First-principles data

r2SCAN+rVV10 run on α-cristobalite SiO2(101) surface with 4.9 single silanol groups per nm², N atom (in C6H18HfN3; bonded to 2 C and Hf; one of 3 alike) of the adsorbed product of the step O-H* + HfCp(NMe2)3 → O-Hf(NMe2)3* + CpH, coverage 0.61 per nm² (remark: the product may have lower forms) finished: bond length N-C = 1.45 Å, bond length N-Hf = 2.03 Å, height above the adsorbate-free surface's top heavy atom = 2.3 Å